Computed values

r²SCAN gives FeAl12 [Im-3, No. 204] a largest on-site spin moment (sphere-integrated) of 1.53 μ_B.
HSE predicts that CaMn2O4 [Cmcm, No. 63] has a magnitude of the largest Mn magnetic moment within atomic spheres of 3.30 μ_B and a magnitude of the largest O magnetic moment within atomic spheres of 0.11 μ_B. In the lab, CaMn2O4 (orthorhombic, Pbcm) shows an ordered moment of 3.6 μB (for Mn, 4.2 K).
r²SCAN gives Rb3OsO5 [Cmcm, No. 63] a calculated direct band gap of 0.20 eV and a calculated band gap with SOC of 0.24 eV.
r²SCAN predicts that BaCrThN4 [P21/m, No. 11] has a bulk modulus B of 73 GPa.